Calculated properties

Formula	Case	Method	Remark	Lower bound on log10(r_uptake on Cu(111) / r_uptake on SiO2) at 150 °C	Lower bound on log10(r_uptake on Cu(111) / r_uptake on SiO2) at 250 °C	Lower bound on log10(r_uptake on Cu(111) / r_uptake on SiO2) at 350 °C	Upper limit of the common logarithm of the uptake rate on Cu(111) divided by that on SiO2, 150 °C	Upper limit of the common logarithm of the uptake rate on Cu(111) divided by that on SiO2, 250 °C	Upper limit of the common logarithm of the uptake rate on Cu(111) divided by that on SiO2, 350 °C
clean Cu(111) vs. amorphous SiO2 with 4.1 OH/nm²	initial uptake of dicarbonyl(cyclopentadienyl)cobalt with no inhibitor, at 10 Pa precursor	transition-state theory on optB88-vdW//r²SCAN+rVV10 (no better than guessing on published processes)	r2SCAN+rVV10 missed its lab check on sticking probabilities; first steps on ideal surfaces, not a film's selectivity; one patch of a glass that a learned potential made; the limits are for a further step that takes 1 s or no time; the slab has a lower form; this approach missed its lab check on selectivity; uptake on Cu(111) may be too high; uptake on SiO2 may be too low	9.2	4.9	3.6	14.1	12.2	10.7